the reaction Al(CH3)2* → Al(CH3)* + CH3* on Ni(111) was studied in rev-vdW-DF2 (remark: this method puts whole depositions too far uphill), where its reaction energy at infinite separation of the adsorbed species equals -0.48 eV.
H–O bond scission of OH* to H* + O* over Ir(111) was studied in RPBE//rev-vdW-DF2 (remark: not checked against measurements), where its reaction energy at infinite separation of the adsorbed species equals -0.20 eV.
the reaction Mo(CH2CHCH2)Cp(CO)* → MoCp(CO)* + CH2CHCH2* on Mo(110) was studied in rev-vdW-DF2 (remark: this method puts whole depositions too far uphill; close to its periodic image, so may depend on the cell's size), where its reaction energy at infinite separation of the adsorbed species equals -0.55 eV.
Within RPBE//rev-vdW-DF2, the reaction CH3CH2C* → CH3CHC* + H* on Ni-terminated δ-Ni2Si(100) (axes b < a < c) (remark: not checked against measurements) is found to have a reaction energy at infinite separation of the adsorbed species of -0.07 eV.